Calculated properties

* (100)-oriented CdGaNO surface [Pca2_1], d_slab = 11.6 Å: SOGGA ionization energy 5.30 eV
* Pd8AgZn2 [C2/m], neutral interstitial H (H_i), 33 atoms per supercell, pure elements as reference: PET-MAD-S 1.6 (machine-learned potential) formation energy -0.01 eV
* (010)-oriented CaLaAgTe3 surface [P2_1/m], d_slab = 6.5 Å: HISS+SOC (remark: doubtful: it includes the strain energy of another functional's geometry) surface energy 0.72 J/m2
* Cd2Hg2SeTe3 [Pm]: DFT-HSE06 formation energy -0.44 eV/atom
* Li2PbSnS2Se2 [C2], Sb on the S site (Sb_S), 1-in-8 replacement: r2SCAN+rVV10 net spin moment of the cell 1 μB, largest spin moment on one atom 0.374 μB
* ScPd7Ge2 [I4/mmm]: SevenNet-l3i5 (machine-learned potential) formation energy -0.64 eV/atom
* MoSi3C4 [P1], neutral C-site vacancy (V_C) (site 1 of 4), 32 atoms per supercell, pure elements as reference: AM05 (remark: doubtful: it includes the strain energy of another functional's geometry) formation energy 2.88 eV
* A15 Nb3Te: revTPSS density of states within about 0.4 eV of the Fermi level 0.527 states/eV per atom
* HfTiMoPd [P4mm], (110) surface, 6.8 Å film: DFT-HSE06 (remark: doubtful: it includes the strain energy of another functional's geometry) surface energy 2.20 J/m2
* Ag2CdSnTe3Se [Cm]: TASK hole mass (harmonic mean over directions) 0.210 m_e, median energy of the optical transitions 4.349 eV
* Ni3Al [Pmmn]: WC density of states within about 0.2 eV of the Fermi level 1.231 states/eV per atom
* Ge3STe2 [P1], neutral Te-site vacancy (V_Te) (site 1 of 4), 48 atoms/cell: DFT-HSE06 calculated widest gap near the Fermi level 0.364 eV, calculated gap between filled and empty levels 0.000 eV
* (101)-oriented Ag2Cu3 surface [I4/mmm], d_slab = 8.2 Å: MS0 work function 4.29 eV
* YCuPbS3 [Pnma], Bi substituting for Pb, 1 in 8: PBEsol0 calculated gap between filled and empty levels 1.263 eV, net spin moment of the cell 1 μB, largest spin moment on one atom 0.331 μB
* Zr5ZnSn3 [P6_3/mcm], Ga on the Zn site (Ga_Zn), 1-in-4 replacement: r2SCAN+SOC density of states within about 0.4 eV of the Fermi level 0.647 states/eV per atom
* SrPbCu4O6 [C2/m]: MACE-MPA-0 (machine-learned potential) bulk modulus 82 GPa